Formula; Symmetry; Case; Functional; Result
Ag2Ti3TeP6O24; R3; -; SCAN; hole mass (harmonic mean over directions) 3.958 m_e
ordered TaAs0.5P0.5; Imm2; -; PBE; bulk modulus 189 GPa
chalcopyrite AgGaS2; -; (110) face, 10.2 Å thick film; PBE; ionization potential 5.95 eV
BaSrHf2O6; Cmmm; neutral vacant oxygen site (VO) (site 1 of 2), 30-atom host supercell; PBE; "mean outward shift of the defect site's first shell of neighbours 0.007 Å; largest shift of a host atom 0.203 Å"
Hf2CN; Pmmn; (010) face, 9.2 Å thick film; PBEsol; calculated band gap 0.00 eV
rock-salt LiCl; Fm-3m; (001) surface, 7.7 Å film; PBE; electron affinity 1.19 eV
La4Pb3; I-43d; substitutional silver on the lead site (AgPb), sublattice concentration 1/12; rev-vdW-DF2; substitution energy 1.49 eV
CdSnCl4; C2/m; 2D slab, 1-layer; HSE06@PBE; calculated band gap 3.92 eV